Simulation summary

DFT-HSE06 predicts that a Br_O center in α-quartz silicon dioxide [P3₂21] (μ_tot(q = 0) = 1 μB, μ_tot(q = -1) = 0 μB) (remark: such energies were too low in their lab check) has a vertical emission energy for radiative capture of an electron by the defect in charge state 0 of 0.27 eV, a vertical excitation energy from the defect level to the CBM, initial charge state -1 of 4.72 eV, an Eem for hole capture at q = -1 (vertical, if radiative) of 3.10 eV and a vertical absorption energy for exciting a valence band electron to the defect at charge 0 of 7.56 eV.
DD-r2SCAN gives a Te_O center in beta-gallia (O site, CN = 3 (Ga), d_avg = 1.91 Å, M = 0 μB (q = +4), 1 μB (q = +3)) (remark: the same atoms are lower as another defect; a lower electronic state was found; one charge is never the lowest (negative U); an unsure charge correction; the host also self-traps holes; such values missed their lab check) an Eem for hole capture at q = +3 (vertical, if radiative) of 0.47 eV.
HISS gives a vacancy of O in HfZrO4 [Pc] (on the O site with 2 Hf + 2 Zr neighbours at a mean 2.19 Å, net spin 1 μB at charge +1 and 0 μB at charge 0, in a metastable form at charge +1) (remark: such values missed their lab check) a vertical emission energy for radiative capture of an electron by the defect in charge state +1 of 0.97 eV and a vertical excitation energy from the defect level to the CBM, initial charge state 0 of 3.05 eV.
DFT-HSE06 gives a nearest-neighbor Vac_O–La_Hf pair in monoclinic hafnium dioxide [P2₁/c] (O site, CN = 3 (Hf), d_avg = 2.08 Å, M = 0 μB (q = -1), 1 μB (q = -2)) (remark: the host also self-traps holes; such energies were too low in their lab check) an Eem for hole capture at q = -2 (vertical, if radiative) of 4.70 eV.
HISS gives interstitial Fe in β-Si3N4 [P63/m] (net spin 2 μB at charge 0 and 3 μB at charge -1, in a metastable form at charge 0) (remark: a lower electronic state was found; such values missed their lab check) a vertical emission energy for radiative capture of an electron by the defect in charge state 0 of 2.42 eV, a vertical excitation energy from the defect level to the CBM, initial charge state -1 of 4.44 eV, an Eem for hole capture at q = -1 (vertical, if radiative) of 2.18 eV and a vertical absorption energy for exciting a valence band electron to the defect at charge 0 of 4.20 eV.
DD-r2SCAN predicts that a Vac_Al center in α-aluminium oxide (total magnetization (μB): 2 for q = -1, 1 for q = -2, metastable minimum for q = -1) (remark: such values missed their lab check) has a vertical emission energy for radiative capture of an electron by the defect in charge state -1 of 5.72 eV, a vertical excitation energy from the defect level to the CBM, initial charge state -2 of 9.02 eV, an Eem for hole capture at q = -2 (vertical, if radiative) of 1.13 eV and a vertical absorption energy for exciting a valence band electron to the defect at charge -1 of 4.43 eV.
DFT-r2SCAN gives a Cd_Si center in 4H-carborundum (h configuration on the Si sublattice, M(q = 0) = 2 μ_B, M(q = -1) = 1 μ_B) (remark: such energies were too low in their lab check) a vertical emission energy for radiative capture of an electron by the defect in charge state 0 of 1.70 eV, a vertical excitation energy from the defect level to the CBM, initial charge state -1 of 2.17 eV, an Eem for hole capture at q = -1 (vertical, if radiative) of 0.43 eV and a vertical absorption energy for exciting a valence band electron to the defect at charge 0 of 0.91 eV.
DFT-HSE06 gives a nearest-neighbor Naᵢ–Pt_Si pair in elemental silicon (Si) (μ_tot(q = +2) = 1 μB, μ_tot(q = +1) = 0 μB) (remark: the spin is unsure; the pair isn't bound at some charges; one charge would lose its carrier to a band; such energies were too low in their lab check) a vertical emission energy for radiative capture of an electron by the defect in charge state +2 of 0.99 eV and a vertical absorption energy for exciting a valence band electron to the defect at charge +2 of 0.15 eV.